When trigonal TeP2O6ClF (P3) is calculated with r2SCAN+rVV10, the average volume per atom is 15.8 Å3/atom.
When tetragonal Pt4Ni3Co (I4/mmm) is calculated with GGA-PBEsol, the average volume per atom is 12.9 Å3/atom.
When a neutral fluorine interstitial in rhombohedral Si7CGe6 (R3) (28-atom cell, from the pure elements) is calculated with SevenNet-l3i5+D3(BJ) (machine-learned potential), the ΔEf is -2.09 eV.
When a chlorine substitutional on oxygen (site 1 of 3) in monoclinic Pb2NaO6I (P2_1/c) (1 in 24) is calculated with HSE (remark: doubtful: a label or description may not fit the structure that was computed), the mean nearest-neighbor distance dNN of the dopant site is 2.471 Å.
When orthorhombic Sc2Se2Te (Immm) is calculated with GGA-PBEsol, the average volume per atom is 25.8 Å3/atom.
When K2Mg2Si2O7 (P-31m) is calculated with LDA, the calculated direct band gap is 5.128 eV.
We ran r²SCAN on neutral antisite sodium on the thallium sublattice in cubic TlNaFr2Cl6 (Fm-3m) (40-atom cell) (remark: doubtful: the cell's symmetry or starting geometry may have kept it from a lower structure) and found that its average outward breathing displacement of the defect's nearest neighbours is 0.097 Å and its greatest distance moved by any host atom is 0.097 Å.
When the (110) facet of tetragonal CuFe2Zr3 (P4/mmm) (4.4 Å film) is calculated with r²SCAN (remark: doubtful), the electronic density of states near the Fermi level (within about 0.2 eV) is 0.862 states/eV per atom.
We ran r²SCAN on the (001) facet of cubic ReTe2 (Pa-3) (13.1 Å film) and found that its avg. NN distance rNN is 2.640 Å, its extent of the slab's atomic coordinates along the surface normal is 11.42 Å and its min. internuclear distance is 2.611 Å.
When a neutral Ag vacancy in BaPd2Ag4 (I4/mmm) (28-atom cell) is calculated with r2SCAN+SOC, the electronic density of states near the Fermi level (within about 0.4 eV) is 0.314 states/eV per atom.
We ran MACE-MPA-0 (machine-learned potential) on orthorhombic Al2AuMg8 (Immm) (remark: without LO-TO splitting) and found that its ω_max(Γ) is 273 1/cm.
When the (11-20) surface of Ir3Pt (R-3m) (8.2 Å film) is calculated with LDA (remark: doubtful: it includes the strain energy of another functional's geometry), the γ_surf is 3.67 J/m^2.
We ran HSE on a selenium substitutional on sulfur in cubic ordered Mg0.75Zn0.25S (P-43m) (1 in 16) and found that its calculated widest band gap in the vicinity of the Fermi level is 3.964 eV and its calculated energy separation between the highest filled and lowest empty states is 3.964 eV.
We ran r2SCAN+SOC on tetragonal Au5Ta (P4/mmm) (remark: doubtful: it includes the strain energy of another functional's geometry) and found that its formation energy from the elements is -0.06 eV per atom.
We ran LDA on a neutral As vacancy (next to 3 Al and 1 Ga) in GaAl2As3 (Cmc21) (72-atom cell) and found that its calculated widest band gap in the vicinity of the Fermi level is 0.557 eV and its calculated energy separation between the highest filled and lowest empty states is 0.000 eV.
When a neutral nitrogen vacancy in trigonal WTa2N3 (P3) (36-atom cell) is calculated with r²SCAN, the electronic density of states near the Fermi level (within about 0.4 eV) is 0.320 states/eV per atom.